Simulation summary

formula  space group  case  theory  remark  result
L21 Ni2ZrAl  -  (111) surface, outermost layer Ni, subsurface Al and, on the other side, outermost layer Zr, subsurface Ni  r2SCAN meta-GGA  -  mean surface energy γ 2.09 J/m^2; half the trace of the mean surface stress tensor (tensile positive) 4.6 N/m
rhombohedral CsGeCl3  R3m  (10-10) surface, outermost layer 2 Cl, subsurface CsGe, from the bulk band edges  r2SCAN+rVV10  -  ionization potential 4.99 eV
CuCdGaS3  Cm  N on S's site, site 2a at 0.15 0 0.87  r2SCAN with HSE06 band edges  further charges may be stable  N_unpaired (q = 0) 1; N_unpaired (q = -1) 0.00
HfOS  P2_13  vacant oxygen site, in the growth that favours it most  r2SCAN with HSE06 band edges  further charges may be stable  defect formation energy at the valence band maximum (q = +2) -3.00 eV; defect formation energy at the valence band maximum (q = +1) -1.12 eV; defect formation energy at the valence band maximum (q = 0) 1.28 eV
TaTe2  P6_3/mmc  -  r2SCAN+rVV10  -  calculated electronic band gap of a single layer 0.00 eV
CuMg2InS4  I-42m  Mg on Cu's site  HSE06 hybrid DFT  further charges may be stable  (+1/0) charge transition level above the VBM 2.35 eV; (+1/0) charge transition level below the CBM 0.05 eV
norsethite BaMg(CO3)2  R-3m  (01-12) surface, outermost layer O, subsurface C, 2 O and BaMg, from the bulk band edges  HSE06 hybrid DFT  -  ionization potential 8.58 eV
Th2Se5  Pbcn  Br on Se's site, site 4c at 0 0.75 0.25  HSE06 hybrid DFT  further charges may be stable  (+1/0) charge transition level above the VBM 1.36 eV; (+1/0) charge transition level below the CBM 0.00 eV